Computed values

DFT-HSE06 gives Mg replacing Zr paired with Ta replacing Zr in m-ZrO$_2$ (charge 0, spin 1/2, about C1 symmetry, nucleus: Zr with 7 O at 2.06 to 2.26 Å, 2.26 Å from the atom with the most spin) (remark: this charge is never the stable one; the isotropic part is numerically unsure by about 3 MHz; the isotropic part lacks core polarization) a smallest-magnitude principal value of the ⁹¹Zr hyperfine tensor of 9.17 MHz, an intermediate-magnitude principal value of the ⁹¹Zr hyperfine tensor of 9.83 MHz and an A(⁹¹Zr) principal value (largest in magnitude) of 10.8 MHz.